Calculations on molybdenum thermal ALD on the Mo(110) surface by alternating MoOCl3 and SiH4 pulses (doses: 10 Pa for 2 s then 100 Pa for 10 s, with 5 s purges) with a mean-field microkinetic model on RPBE//rev-vdW-DF2 (worse than guessing on published processes) (remark: this model missed its lab check; some by-products' volatility is assumed; saturation is unsure, as dense layers rebuild the surface; self-limited growth, with solid SiO2 favoured) yield a net GPC (Mo, 300 °C) of 7.3 atoms/nm² and a net GPC (Mo, 400 °C) of 6.1 atoms/nm².